τ-manganese aluminum, -1.6% equibiaxial strain in (110) / PBEsol / density of states N(E) averaged over approximately E_F ± 0.2 eV 0.545 states/eV per atom / mean Fermi speed 4.563 10⁵ m/s / spin polarization near the Fermi level -39.81 % / highest spin moment of any atom 2.254 μB / strain energy E_s 4.849 meV atom⁻¹ / average of the two in-plane principal stresses (tension taken as positive) -3.748 GPa; vs measured: unstrained MnAl (τ, P4/mmm): ordered moment = 1.94 μB (for Mn)
Pb4Ge3Si3 (Imm2) / HSE06 / theoretical band gap 0.00 eV
CaB2ZrO6 (R-3c) / r²SCAN+rVV10 / orientationally averaged effective hole mass (harmonic average) 2.256 m0
RuCu3 (Cmmm) / HSE06 / bulk modulus B_0 177 GPa
LiNbO3-type magnesium titanate (R3c), [0001] axis strained uniaxially by -1.5% / SCAN / strain energy E_s 1.851 meV atom⁻¹ / σ_uniaxial (tensile > 0) -3.812 GPa
MgCuAl (P-62m) / HSE06 / average volume per atom 16.5 Å^3/atom
Zn2SSe (P-4m2) / r²SCAN / lattice parameter a 3.911 Å / c-axis lattice parameter 11.04 Å / crystal density 4.756 g/cm³ / average nearest-neighbor distance 2.383 Å / min. S–1NN distance 2.351 Å / maximum distance from S to its first-shell neighbors 2.352 Å
Ca2GeTe2F2 (P-4m2) / PET-MAD-S 1.6 (machine-learned potential) / lowest q = 0 optical phonon frequency ν_opt (minus sign if imaginary) 14.99 cm^-1